Calculated properties

1. NiFeTe2 (P-3m1): r²SCAN net magnetic moment μ 0.53 μ_B/atom
2. BeGe(BO3)2 (No. 148): r²SCAN net magnetic moment μ 0.00 μ_B/atom